{"formula": "Mg3VO4 (magnesium vanadium oxide)", "sg": "P2/c, monoclinic", "xc": "r2SCAN", "ΔEf [eV per atom]": -2.78}
{"formula": "BaTl2As2 (barium thallium arsenide)", "sg": "R-3m, rhombohedral", "xc": "LDA", "computed VBM–CBM gap [eV]": 0.00}
{"formula": "Mg2La3Zn", "sg": "Cmmm", "xc": "PBEsol", "transverse elastic wave velocity in the polycrystal [km/s]": 2.080, "Debye temperature from elastic constants [K]": 226.6}
{"formula": "GeSiO4", "sg": "Cmmm, orthorhombic", "case": "[001]–[100] shear strain: +1.5%", "xc": "PBEsol", "min. optical phonon freq. at Γ (imag. as negative) [cm^-1]": 181.2, "direction-averaged lattice contribution to the thermal conductivity at 300 K [W/(m·K)]": 48.96, "lattice thermal conductivity (κxx + κyy + κzz)/3 at 300 K with one isotope per element [W/(m·K)]": 51.33}
{"formula": "GaB3N4", "sg": "P-43m, cubic", "xc": "B3LYP", "bulk elastic modulus [GPa]": 311}
{"formula": "CaAl2As2", "sg": "R-3m", "xc": "PET-OMAD-S (machine-learned potential)", "remark": "without LO-TO splitting", "highest-frequency Γ mode without LO–TO splitting [cm^-1]": 409}
{"formula": "NiCuIn", "sg": "Imma", "xc": "HSE06", "mean density of states in a window of roughly ±0.2 eV centred on EF [states/eV per atom]": 0.290}
{"formula": "YCuAl2", "sg": "Cmcm", "xc": "PBEsol", "Debye temperature from elastic constants [K]": 425.9}
{"formula": "Ba2CaZn3O3S3", "sg": "R3, rhombohedral", "case": "-4.5% (0001) biaxial strain, out-of-plane dimension fixed", "xc": "HSE06", "computed Eg^dir [eV]": 4.187}
{"formula": "Co-Al-Ga compound Co3Al2Ga", "sg": "P-3m1, trigonal", "xc": "PBEsol", "mean density of states in a window of roughly ±0.4 eV centred on EF [states/eV per atom]": 0.547, "polycrystalline shear modulus in the Voigt-Reuss-Hill approximation [GPa]": 107.2, "modulus of elasticity (Hill average) [GPa]": 272.3, "highest phonon frequency at q = 0 for the cell used in the calculation [cm^-1]": 364.0, "ΔH_mix relative to CoAl (Pm-3m) and CoGa (Pm-3m) [meV atom⁻¹]": -2.296, "Poisson's ratio (Hill)": 0.270}
{"formula": "Sr-Cd-Bi compound SrCd2Bi2", "sg": "P-3m1, trigonal", "xc": "r2SCAN", "min. optical phonon freq. at Γ (imag. as negative) [cm^-1]": 34.53}
{"formula": "Sc4InN5", "sg": "I4/m", "xc": "PBEsol", "remark": "without LO-TO splitting", "highest-frequency Γ mode without LO–TO splitting [cm^-1]": 549}
{"formula": "Al5AsSb4", "sg": "R3m, rhombohedral", "case": "under 2 GPa", "xc": "r2SCAN", "min. optical phonon freq. at Γ (imag. as negative) [cm^-1]": 39.99, "direction-averaged lattice contribution to the thermal conductivity at 300 K [W/(m·K)]": 37.55, "lattice contribution to the thermal conductivity normal to the c axis at 300 K [W/(m·K)]": 41.27, "lattice thermal conductivity (κxx + κyy + κzz)/3 at 300 K with one isotope per element [W/(m·K)]": 38.36}
{"formula": "Hf4InC2As", "sg": "P-6m2, hexagonal", "xc": "PBEsol", "bulk elastic modulus [GPa]": 153}
{"formula": "Cs2CuPbF6 (cesium copper lead fluoride)", "sg": "Fm-3m, cubic", "xc": "AM05+U+SOC", "net spin moment [Bohr magnetons per atom]": 0.10}
{"formula": "Mo5Ir", "sg": "Cmmm", "xc": "PET-OMat-S (machine-learned potential)", "bulk elastic modulus [GPa]": 250}
{"formula": "Cd3ZnSe4 (cadmium zinc selenide)", "sg": "R3m, rhombohedral", "case": "under 1 GPa", "xc": "PBEsol", "remark": "without LO-TO splitting", "highest-frequency Γ mode without LO–TO splitting [cm^-1]": 226}
{"formula": "Zr5Co", "sg": "P4/mmm", "case": "+1.5% shear strain between [100] and [001]", "xc": "HSE06", "min. optical phonon freq. at Γ (imag. as negative) [cm^-1]": 65.14}
{"formula": "Ta-V-Mn-Ga compound TaVMn4Ga2", "sg": "I4/mmm, tetragonal", "xc": "PET-OMat-S (machine-learned potential)", "mean atomic volume [A^3/atom]": 13.2}
{"formula": "IrO2", "sg": "P42/mnm", "xc": "r²SCAN+SOC", "mean density of states in a window of roughly ±0.4 eV centred on EF [states/eV per atom]": 0.441}
{"formula": "Al5N2P3", "sg": "R3m, rhombohedral", "case": "-2.4% strain along [11-20], no Poisson relaxation", "xc": "r2SCAN", "remark": "without LO-TO splitting", "highest-frequency Γ mode without LO–TO splitting [cm^-1]": 750}
{"formula": "Sc3O (scandium oxide)", "sg": "R-3c, rhombohedral", "xc": "PBEsol", "mean atomic volume [A^3/atom]": 17.2}
{"formula": "Ag2BiAsO6", "sg": "C2, monoclinic", "xc": "GAM", "mean atomic volume [A^3/atom]": 14.8}
{"formula": "Pt-Ag-Zn compound Pt2AgZn", "sg": "P4/mmm, tetragonal", "xc": "PBEsol", "min. optical phonon freq. at Γ (imag. as negative) [cm^-1]": 74.04, "ρph(300 K) in the ab plane [uOhm cm]": 3.314, "phonon-induced electrical resistivity in the c direction at 300 K [uOhm cm]": 3.632, "total EPC strength λ": 0.168, "300 K electron mean free path [nm]": 28.87}